Computed values

transition-state theory with Eckart tunneling on PBE0-D3(BJ)//ωB97X-D3(BJ) predicts that the protonolysis reaction SiHCl(NH2)2(g) + NH3(g) → SiH(NH2)3(g) + HCl(g) (remark: the same calculation in ωB97M-V missed its lab check on rates) has a log₁₀[k_∞(100 °C)/(cm³ molec⁻¹ s⁻¹)] of -17.4, a log₁₀[k_∞(200 °C)/(cm³ molec⁻¹ s⁻¹)] of -16.7, a log₁₀[k_∞(300 °C)/(cm³ molec⁻¹ s⁻¹)] of -16.3 and a log₁₀[k_∞(400 °C)/(cm³ molec⁻¹ s⁻¹)] of -16.0.